Simulation summary

| compound | system | method | remark | result |
|---|---|---|---|---|
| stack of α-In2Se3-type In2S3 (fourfold side down), α-In2Se3-type In2S3 (fourfold side down) and α-In2Se3-type In2S3 (fourfold side up) (bottom to top) in AbBcA BaAcB AcBbA stacking | bottom-up stacking notation, uppercase anions | r2SCAN+rVV10 | not checked against measurements; rough, as the gap is nearly or fully closed | interlayer binding energy per unit area per interface 16.04 meV Å⁻²; potential step ΔV (upper minus lower vacuum) -1432.1 mV; out-of-plane dipole moment per unit area P_2D (positive upward) -12.68 pC/m |
| the Σ3 (111)[1-10] symmetric tilt grain boundary (coherent twin) in fcc Al | - | r2SCAN + Landauer transport | this method missed its lab check | AR 0.136 fΩ m²; electron reflection coefficient R (mean) 16.0 %; Landauer conductance per unit cross-sectional area 1.176 ×10¹⁵ S/m² |
| clean (-111) face of HfO2 in the monoclinic phase | surface O atom (bonded to 2 Hf, and to Mo of the adsorbate; 0.2 Å above the adsorbate-free surface's top heavy atom) beside the adsorbed product of the step MoO2Cl2 → MoO2Cl* + Cl*, surface coverage 0.76 nm⁻² | r2SCAN+rVV10 | the product may have lower forms | d_min(O–Hf) 2.29 Å; d_max(O–Hf) 2.38 Å; surface–adsorbate O–Mo bond length 1.84 Å |
| gas-phase electron-impact dissociative ionization e + Mo(CO)5(OH2) → Mo(CO)5⁺ + H2O + 2e | - | ωB97M-V//ωB97X-D3(BJ) | not checked against measurements; far from the other functionals | thermodynamic threshold (T = 0 K) 8.60 eV |
| an N dangling bond (backed by two Si and one Al) near the interface of Si3N4 on the polar faces of Al0.25Ga0.75N | 1.2 Å into the amorphous Si3N4 from interface 1, the metal face, (0001), of Al0.25Ga0.75N against Si3N4, total charge 0, reaction: N-H + H′2 → N-H′ + HH′ | HISS | one path at one site in one model; an end point may not be fully relaxed; the path dips below its end; not checked against measurements | reaction energy, ΔE 0.00 eV |
| tetragonal Hf0.5Zr0.5O2 in P42/nmc with Gd at 6.25% and Sc at 6.25% of the cation sites and O vacancies at 3.12% of the O sites for charge neutrality | σ = 0, single SQS configuration, Hf14Zr14Gd2Sc2O62 | hybrid DFT (HSE06) | not checked against measurements; the tetragonal cell is distorted, and is tetragonal only on average | mean electronic dielectric constant 4.50 |
| reaction Al(CH3)(Cp)* → Al(Cp)* + CH3* on Al/Ir-terminated IrAl(110) | - | r2SCAN+rVV10//rev-vdW-DF2 | the same calculation in rev-vdW-DF2 missed its lab check | forward barrier Ea,fwd, referenced to the adsorbed reactant 1.72 eV |
| amorphous In-Ga-Zn-O (In:Ga:Zn = 4:2:3) | Ga atom (bonded to 5 O; 3.59 Å from the defect) at an O vacancy (charge 0; the missing O was bonded to 2 In and 1 Ga; nearest metals Ga at 1.4 Å, In at 1.8 Å, In at 2.3 Å, Zn at 2.7 Å and Zn at 3.4 Å) | DFT (r2SCAN) | not checked against measurements; a learned potential made the glass; with the core hole its sign may differ | Ga 1s XPS binding energy shift (initial-state approximation) referenced to the mean of all Ga sites in the defect-free film 0.14 eV; initial-state contribution to the Ga 1s binding energy shift, referenced to the same atom with no defect present -0.17 eV |